crystal; case; functional; remark; O 1s binding energy shift in the initial-state approximation, relative to the O mean in the pristine film [eV]; initial-state O 1s core-level binding energy shift relative to the same atom in the defect-free structure [eV]
low-density amorphous InGaZnO₄ (5.53 g/cm³); "O atom (bonded to 1 In, 1 Ga and 1 Zn; 2.75 Å from the defect) at an O vacancy holding two H (charge +2; as one H on metal and a hydroxyl; the missing O was bonded to 2 In and 1 Zn; nearest metals In at 2.1 Å, In at 2.1 Å, Zn at 2.6 Å, Zn at 3.6 Å and Zn at 3.6 Å)"; r²SCAN; "not checked against measurements; a learned potential made the glass; without the cell's charged background, about 0.2 eV higher per unit of positive charge; with the core hole its sign may differ"; 0.22; 0.49